DFT results

When tantalum tetratelluride (P4/mcc, no. 124) (after r2SCAN structural relaxation) is calculated with r2SCAN + spin-orbit coupling (remark: without dispersion, so weakly bound layers or chains may lie too far apart), the ⟨vF⟩ is 4.70 ×10⁵ m/s.
We ran PBEsol ΔSCF on r2SCAN+rVV10 geometries on an O atom (in C10H12HfLaO3; bonded to H and Hf; accepting an H bond from O) of the adsorbed product of the step Hf-O-H* + LaCp3 → Hf-O-La(C5H5)2* + CpH (earlier: HfCl4 binds at O-H and loses Cl as HCl, then H2O replaces the grafted group's Cl with OH, releasing HCl (three times)) on α-cristobalite SiO2(101) surface with 4.9 single silanol groups per nm² (adsorbed at a surface density of 0.61 × 10¹⁴ per cm²) (remark: not checked against measurements; the product may have lower forms) and found that its O 1s core-level shift with respect to O bound to 2 H atoms in gaseous H2O is -2.22 eV.